DFT results

When the band of the symmetric Al-C stretch of CH3 bonded to Al (the lower in wavenumber of 2 such; one mode per cell) at the reacting site after the step O-SiMe3* + Al2Me6 → O-Al2Me5* + SiMe4 (earlier: SiMe3(NMe2) binds at O-H and loses NMe2 as HNMe2) on α-cristobalite SiO$_2$(101) surface with 4.9 single silanol groups per nm² (supercell cross-section 1.6 nm²) is calculated with r2SCAN+rVV10 (remark: not checked against measurements; the product may have lower forms; less sure, as it couples to atoms that were held), the IR band intensity per simulation cell (electric field along the surface normal) is 1.6 km/mol.